[PBE] TiTaSi4 (F222), (110) surface, 4.2 Å film: γ_surf = 1.92 J/m2